{"compound": "polar orthorhombic (Pca21) ZrO2 with Y on 6.25% of the cation sites, Ge on 3.12% of the cation sites and compensating vacancies on 1.56% of the O sites", "system": "stress-free, one quasi-random Zr29Y2GeO63 cell, single domain, axis 1 the long one and 3 along the polarization as counted from fluorite", "method": "r2SCAN+rVV10", "remark": "not checked against measurements", "C44 [GPa]": 70, "C55 [GPa]": 65, "C66 [GPa]": 104}
{"compound": "Ag adatom on free-standing 1L 1H-WS2 with one top-face S atom exchanged for O", "system": "relaxed adsorption geometry, approach from above, periodic sheet of 81 atoms", "method": "r2SCAN+rVV10", "ε_HOMO relative to E_vac on the atom's side [eV]": -4.46, "lowest unoccupied level relative to vacuum on the atom side [eV]": -3.99}
{"compound": "(2×1) Si(100) with H on every dimer atom, one each", "system": "etch step (*Si)2(*SiH)SiF + HF(g) → (*Si)(*SiH)SiF2 + *SiH (HF breaking the Si-Si back bond), 1.18 nm² surface cell", "method": "transition-state theory on HSE06-D3(BJ)//r2SCAN+rVV10", "remark": "r2SCAN+rVV10 missed its lab check on barriers", "log10 of the reaction rate per free site (s⁻¹) from the gas at 1 Torr and 25 °C": -19.1, "log10 of the reaction rate per free site (s⁻¹) from the gas at 1 Torr and 250 °C": -9.6, "log10 of the reaction rate per free site (s⁻¹) from the gas at 1 Torr and 600 °C": -4.4, "log10 k (k in s⁻¹) at 25 °C, starting from the adsorbed state": -14.5, "log10 k (k in s⁻¹) at 250 °C, starting from the adsorbed state": -3.0, "log10 k (k in s⁻¹) at 600 °C, starting from the adsorbed state": 3.2}
{"compound": "gaseous MoCp(CO)⁻", "system": "quintet, anion of: carbonyl(cyclopentadienyl)molybdenum", "method": "ωB97M-V//ωB97X-D3(BJ)", "remark": "the singlet is spin-contaminated, so the true gap may differ much; a ground state's spin is unsure", "ΔE_elec(singlet − quintet) [eV]": 0.15}
{"compound": "2H-MoSe2 (P63/mmc) with P on 1.56% of the Se sites (5.0×10²⁰ cm⁻³)", "system": "bulk layered crystal, periodic array of neutral dopants, at the undoped r2SCAN+rVV10 lattice, no spin-orbit coupling", "method": "r2SCAN on r2SCAN+rVV10 geometries", "remark": "not checked against measurements", "unfolded spectral weight at the Fermi level [%]": 58, "P-projected weight of the band at EF [%]": 9.3, "contribution of the replaced host atom to the band at the Fermi surface before doping [%]": 0.5}
{"compound": "an isolated pair of neutral Be and Rb atoms", "system": "lowest electronic state found, classical scattering by the repulsive part of the potential, by centre-of-mass energy", "method": "scalar-relativistic Hartree-Fock", "remark": "not checked against measurements", "elastic momentum-transfer cross section Qm at 100 eV [Å²]": 2.49, "elastic momentum-transfer cross section Qm at 300 eV [Å²]": 1.22, "elastic momentum-transfer cross section Qm at 1000 eV [Å²]": 0.509, "elastic momentum-transfer cross section Qm at 3000 eV [Å²]": 0.193}
{"compound": "reaction CH2CHCHC* → CHCHCHC* + H* on Si-terminated ZrSi2(021) (axes c < a < b)", "method": "RPBE//rev-vdW-DF2", "Ea from the adsorbed reactant [eV]": 1.17}
{"compound": "HF2⁻-induced splitting of Si(OH)F2-OSiH3 (SiO2 model cluster) at its Si–O bond under aqueous conditions", "system": "1 M etchant, 3 more waters treated explicitly, associative channel, distinct from the lowest-lying path found", "method": "PBE0-D3(BJ)/SMD//B3LYP-D4", "remark": "this method missed its lab check", "overall free-energy barrier ΔG‡ (25 °C, largest climb from the reactants or any earlier minimum) [kJ mol⁻¹]": 38.4}
{"compound": "bcc elemental tantalum", "system": "Si–vacancy pair moving on the Ta sublattice, path: the lowest for long-range travel", "method": "RPBE", "migration barrier Em [eV]": 0.82}
{"compound": "Mo(110)-(2×1) with 0.5 ML of O in threefold hollow sites", "system": "surface O atom (bonded to H and 3 Mo; donating an H bond to O; 0.2 Å above the adsorbate-free surface's top heavy atom) beside reacted MeSO3H (split into CH3O3S (on Mo) and H (on O)), areal coverage of 0.89 per square nanometer", "method": "RPBE ΔSCF on r2SCAN+rVV10 geometries", "remark": "its lab check passed, but had no case like this; other products may be lower", "O 1s binding energy (referenced to the Fermi level, calibrated to one measured line) [eV]": 532.13}
{"compound": "gas-phase dissociative electron attachment e⁻ + InMeF(dmp) → InMe(dmp)⁻ + F", "system": "dmp: 3-dimethylaminopropyl", "method": "r2SCAN-D4//ωB97X-D3(BJ)", "remark": "not checked against measurements", "0 K thermochemical limit for the reaction [eV]": 4.60}
{"compound": "rocksalt yttrium monoselenide", "space_group": "Fm-3m", "system": "at the r2SCAN equilibrium geometry", "method": "PBEsol + Boltzmann transport with a constant mean free path", "remark": "the same calculation in r2SCAN missed its lab check; the lattice has imaginary phonons at 295 K in one or more functionals", "apparent charge-carrier density from the modulus of the mean Hall constant at 295 K [×10²² cm⁻³]": 2.78, "μ_Hall/ℓ (T = 295 K, MFP ℓ in nm) [cm2/V·s]": 2.09}